Simulation summary

one-shot HSE06 on r2SCAN+rVV10 orbitals and geometries predicts that a free-standing (111) film of 5 cation layers cut from monoclinic (P21/c) ZrO2 (with 1 HF taken up on each face per 49 Å² cell) (remark: not checked against measurements; sensitive to the arrangement of H; the k-mesh can miss a band edge) has an electron affinity (from the bulk band edge, mean of both faces) of 3.07 eV.
r2SCAN+rVV10 gives a free-standing (101) film of 8 cation layers cut from polar orthorhombic (Pca21) HfO2 (polar axis c, bare) (remark: not checked against measurements; it may have no barrier to the lower form; only metastable; the k-mesh can miss a band edge) an electron affinity (from the bulk band edge, polarization's positive face) of 0.55 eV and an electron affinity (from the bulk band edge, polarization's negative face) of 3.18 eV.
r2SCAN+rVV10 gives an isolated slab with 2 metal-atom layers built from bulk P21/c Hf0.5Zr0.5O2 in the (010) orientation (Hf and Zr in alternate planes, bare) (remark: not checked against measurements; it may have no barrier to the lower form; only metastable; the k-mesh can miss a band edge) an electron affinity (from the bulk band edge, face with the higher vacuum level) of 3.44 eV and an electron affinity (from the bulk band edge, face with the lower vacuum level) of 3.19 eV.
one-shot HSE06 on r2SCAN+rVV10 orbitals and geometries gives an unsupported (110) slab of rutile TiO2 (space group P42/mnm) containing 4 cation layers (2×1 cell, with 4 H2O taken up on each face per 38 Å² cell) (remark: not checked against measurements; some molecules are loosely bound and turn easily; sensitive to the arrangement of H; one-shot gaps come out too wide in this compound; the k-mesh can miss a band edge) an electron affinity (mean of both faces) of 3.31 eV and a calculated band gap (counting any surface states) of 3.97 eV.
r2SCAN+rVV10 predicts that a free-standing (10-10) film of 6 cation layers cut from wurtzite (P63mc) ZnO (2×1 cell, with 1 × (3 O replaced by 2 N) on each face per 34 Å² cell) (remark: not checked against measurements; the k-mesh can miss a band edge) has an electron affinity (from the bulk band edge, mean of both faces) of 4.49 eV.
r2SCAN+rVV10 gives a freestanding GaN thin film with (11-20) orientation and 10 cation layers derived from the wurtzite structure (P63mc) (with 1 HF taken up on each face per 29 Å² cell) (remark: not checked against measurements; sensitive to the arrangement of H; the k-mesh can miss a band edge) an electron affinity (from the bulk band edge, mean of both faces) of 4.73 eV.
one-shot HSE06 on r2SCAN+rVV10 orbitals and geometries predicts that an unsupported (110) slab of rutile SnO2 (space group P42/mnm) containing 8 cation layers (bare) (remark: not checked against measurements; a one-shot gap may be too wide; the k-mesh can miss a band edge) has an electron affinity (mean of both faces) of 6.26 eV and a calculated band gap (counting any surface states) of 2.36 eV.